Computed values

According to r2SCAN meta-GGA, TaRbSi$_{3}$O$_{9}$ (P$\bar{6}$c2, No. 188) has a VB1–VB2 splitting of 0.04 eV. At the r2SCAN meta-GGA level, Sn$_{2}$Co$_{2}$Mg (Pmmn, No. 59) shows a partial DOS of Co 3d states at E$_{F}$ per eV and Co atom of 0.96, a partial DOS of Sn 5s states at E$_{F}$ per eV and Sn atom of 0.031 and a partial DOS of Sn 5p states at E$_{F}$ per eV and Sn atom of 0.25. According to r2SCAN meta-GGA, LiIO3 (P42/n) has a 5p orbital population per I atom (occupied states) of 2.3, a normalized first moment of the occupied I 5p projected density of states about the VBM of -4.66 eV, a 2p orbital population per O atom (occupied states) of 5.0 and a normalized first moment of the occupied O 2p projected density of states about the VBM of -1.90 eV. At the r2SCAN + SOC level, YLaNa$_{2}$S$_{4}$ (P2/m, No. 10) shows a magnitude of the valence-band spin splitting of 0.00 meV, a spin-splitting coefficient α$_{VB}$ of 0.00 eV Å, a spin-splitting energy ΔE (CB) of 0.00 meV and a linear spin-splitting coefficient of the conduction band of 0.00 eV Å.